Task: estimate the PBE result for TiNbSi2 [Immm].
Answer: ΔHf -0.5 eV atom⁻¹

Task: estimate the HSE06+D3(BJ) result for cubic perovskite lanthanum gallate.
Answer: calculated Eg 4.8 eV
In the lab, LaGaO3 (orthorhombic perovskite, Pnma) shows a band gap of 4.4 eV.